{"compound": "splitting of surface-bound CH3OH into surface-bound CH2OH and H on the ruthenium (0001) surface already carrying 1.3 ethylcyclopentadienyl ligands per square nanometer", "system": "surface cell area 1.59 nm²", "method": "r²SCAN+rVV10//rev-vdW-DF2", "remark": "the same calculation in rev-vdW-DF2 missed its lab check on clean surfaces' barriers", "activation barrier from the adsorbed reactant [eV]": 0.74, "reverse activation barrier from the separately adsorbed products [eV]": 1.12}
{"compound": "the reaction HCl* → Cl* + H* on Mo(321) precovered with 9.0 Cl per nm²", "system": "1.11 nm² cell", "method": "rev-vdW-DF2", "remark": "this method missed its lab check on clean surfaces' barriers; the layer rearranges into a higher form than its reference, and a lower one may exist; the saddle is mainly another motion than the bond's breaking", "activation barrier from the adsorbed reactant [eV]": 0.58, "reverse activation barrier from the separately adsorbed products [eV]": 1.85, "energy of the transition state relative to the gas-phase reactant [eV]": 0.36}